First-principles data

- 4H-carborundum (P63mc, hexagonal), complex formed by a B dopant on a C site and a Cl dopant on a C site, 4H polytype, charge +2, Cs symmetry: r2SCAN meta-GGA average distance between the defect B atom and 3 neighboring Si atoms 1.889 Å, total spin magnetic moment 0 Bohr magnetons
- diamond cubic Si (Fd-3m), Al on Si's site next to B on Si's site, charge -1, C3v symmetry: HSE06 at r²SCAN's lattice average distance between the defect B and its 3 neighbouring Si atoms in a supercell of 64 lattice sites sampled at a single k-point 2.053 Å, defect bond length d_Al-B from a single-k-point calculation in the 64-site supercell 2.282 Å